DFT results

When Hf6Co4Cu5Au in Amm2, orthorhombic (-2.4% uniaxial strain along [001], other dimensions held) is calculated with r2SCAN, the electronic DOS in a window of about ±0.4 eV centered on the Fermi energy is 0.688 states/eV per atom, the total energy per atom referenced to zero strain is 6.356 meV atom⁻¹ and the uniaxial stress (tension positive) is -5.461 GPa.
We ran r2SCAN on Pd5AuSn3 in P6_3/mcm, hexagonal (at 2.5 GPa) and found that its electronic DOS in a window of about ±0.4 eV centered on the Fermi energy is 0.310 states/eV per atom.
We ran HSE06 on ThMn2Si2 in I4/mmm (spins up-up-down) and found that its electronic DOS in a window of about ±0.4 eV centered on the Fermi energy is 0.324 states/eV per atom, its spin polarisation of the electronic states near the Fermi level is 4.84 % and its largest on-site spin moment is 2.454 μ_B. In the lab, ThMn2Si2 (tetragonal, I4/mmm) shows an ordered moment of 1.75 μB (for Mn).
When Nb3Cr5C4 in P4mm, tetragonal (spins alternating (110) planes) is calculated with optPBE-vdW, the electronic DOS in a window of about ±0.4 eV centered on the Fermi energy is 0.590 states/eV per atom and the largest on-site spin moment is 1.597 μ_B.
We ran rMS-RPBEl on Sn3Ge2Si in P3m1, trigonal (+1.5% biaxial strain in the (0001) plane) and found that its electronic DOS in a window of about ±0.4 eV centered on the Fermi energy is 0.120 states/eV per atom.
We ran PBEsol on NbRu2Al in Fm-3m, cubic and found that its electronic DOS in a window of about ±0.4 eV centered on the Fermi energy is 0.124 states/eV per atom.
When Ta3NbW2C3 in P3m1 (P3m1 order with 0% unlike pairs) is calculated with r2SCAN, the electronic DOS in a window of about ±0.4 eV centered on the Fermi energy is 0.337 states/eV per atom.
We ran LDA on Mn2Cu9Sb in P4/mmm, tetragonal (at 4.5 GPa) and found that its electronic DOS in a window of about ±0.4 eV centered on the Fermi energy is 0.580 states/eV per atom, its spin polarisation of the electronic states near the Fermi level is -46.11 % and its largest on-site spin moment is 3.371 μ_B.
We ran WC on Mg3MoN3 in Cmcm, orthorhombic (+1.6% biaxial strain in the (001) plane) and found that its electronic DOS in a window of about ±0.4 eV centered on the Fermi energy is 0.141 states/eV per atom.
When CrAu5 in C2/m, monoclinic is calculated with LAK, the electronic DOS in a window of about ±0.4 eV centered on the Fermi energy is 0.341 states/eV per atom and the largest on-site spin moment is 3.915 μ_B.
We ran OFR2 on TaWMoN3 in R3, rhombohedral and found that its electronic DOS in a window of about ±0.4 eV centered on the Fermi energy is 0.428 states/eV per atom.
We ran PBEsol on Ti8FeCo3In4 in P1 and found that its electronic DOS in a window of about ±0.4 eV centered on the Fermi energy is 0.891 states/eV per atom.
We ran r2SCAN on MoCoPt2 in Pmm2, orthorhombic (spins up-down-up-down) and found that its electronic DOS in a window of about ±0.4 eV centered on the Fermi energy is 0.662 states/eV per atom and its largest on-site spin moment is 2.168 μ_B.
When Nb3Mo2CrC2N4 in Cm is calculated with r²SCAN+rVV10, the electronic DOS in a window of about ±0.4 eV centered on the Fermi energy is 0.356 states/eV per atom.
We ran vdW-DF2 on Nb3SnS5Se3 in P3m1, trigonal (at 1.5 GPa) and found that its electronic DOS in a window of about ±0.4 eV centered on the Fermi energy is 0.521 states/eV per atom.
When Cd3Zn3SeTe5 in P2/m, monoclinic is calculated with PBEsol, the electronic DOS in a window of about ±0.4 eV centered on the Fermi energy is 0.374 states/eV per atom.